Calculated properties

## Si, interstitial Cl paired with a Te substitutional, charge +1, atom: Te with 6 Si at 2.54 to 3.04 Å and 1 Cl at 2.73 Å, part of the defect
PBEsol ΔSCF on r2SCAN geometries results
remark: such values missed their lab check, which had only other elements; one k-point can split like atoms by about 0.3 eV
Te 3d core-level binding energy shift relative to substitutional Te on the Si site in charge state +2: -1.20 eV